Simulation summary

CuMgO2 [I41/amd], at 300 K
functional: r2SCAN
frequency below which heat is carried (50%): 77 cm-1
frequency below which heat is carried (90%): 308 cm-1

Y3ScO6 [Ia-3], at 600 K
functional: r2SCAN
frequency below which heat is carried (50%): 64 cm-1
frequency below which heat is carried (90%): 147 cm-1

alpha-GaF3, at 600 K
functional: r2SCAN
frequency below which heat is carried (50%): 83 cm-1
frequency below which heat is carried (90%): 276 cm-1

Sr2CaP4 [Fdd2], at 300 K
functional: r2SCAN+rVV10
frequency below which heat is carried (50%): 43 cm-1
frequency below which heat is carried (90%): 102 cm-1